{"formula": "monoclinic ZrO2", "case": "Se on the O site (Se_O), charge +3, spin 1/2, on the O site with 3 Zr at a mean 2.09 Å, about C1 symmetry, nucleus: Zr with 7 O at 2.03 to 2.30 Å and 1 Se at 3.54 Å, 3.54 Å from the atom with the most spin", "xc": "r²SCAN on HSE06 geometries", "remark": "this charge is never the stable one; the sign means little, as η is near 1", "⁹¹Zr quadrupole coupling constant CQ [MHz]": 25.7}